Simulation summary

Within r2SCAN+rVV10, Cd-doped orthorhombic Pbcn HfO2 with 3.12% of cation sites doped and charge-compensating O vacancies on 1.56% of O sites (zero external stress, random alloy modelled by one Hf31CdO63 SQS) is found to have an effective coordination number of Cd of 4.9, a mean bond length of Cd of 2.218 Å, an effective coordination number of Hf of 5.8, a mean bond length of Hf of 2.077 Å, an effective coordination number of O of 2.9 and a mean bond length of O of 2.080 Å. polar orthorhombic (Pca21) Hf0.5Zr0.5O2 with Cd on 6.25% of the cation sites and compensating vacancies on 3.12% of the O sites (stress-free, one quasi-random Hf15Zr15Cd2O62 cell) was studied in r2SCAN+rVV10, where its effective coordination number of Cd equals 5.5, its mean bond length of Cd equals 2.277 Å, its effective coordination number of Hf equals 6.6, its mean bond length of Hf equals 2.125 Å, its effective coordination number of Zr equals 6.5 and its mean bond length of Zr equals 2.140 Å. tetragonal (P42/nmc) HfO2 with Cd on 9.38% of the cation sites and compensating vacancies on 4.69% of the O sites (stress-free, one quasi-random Hf29Cd3O61 cell) was studied in r2SCAN+rVV10 (remark: the tetragonal cell is distorted, and is tetragonal only on average), where its effective coordination number of Cd equals 5.6, its mean bond length of Cd equals 2.282 Å, its effective coordination number of Hf equals 6.6, its mean bond length of Hf equals 2.131 Å, its effective coordination number of O equals 3.4 and its mean bond length of O equals 2.140 Å. non-polar orthorhombic (Pbcn) Hf0.5Zr0.5O2 with Cd on 3.12% of the cation sites and compensating vacancies on 1.56% of the O sites (stress-free, one quasi-random Zr16Hf15CdO63 cell) was studied in r2SCAN+rVV10, where its effective coordination number of Cd equals 4.8, its mean bond length of Cd equals 2.205 Å, its effective coordination number of Hf equals 5.7, its mean bond length of Hf equals 2.077 Å, its effective coordination number of Zr equals 5.7 and its mean bond length of Zr equals 2.094 Å. vacancy-compensated Cd-doped ZrO2 in the antipolar Pbca structure, 6.25% Cd on cation sites, 3.12% V_O on O sites (zero external stress, random alloy modelled by one Zr30Cd2O62 SQS) was studied in r2SCAN+rVV10, where its effective coordination number of Cd equals 5.4, its mean bond length of Cd equals 2.276 Å, its effective coordination number of Zr equals 6.7, its mean bond length of Zr equals 2.142 Å, its effective coordination number of O equals 3.4 and its mean bond length of O equals 2.145 Å.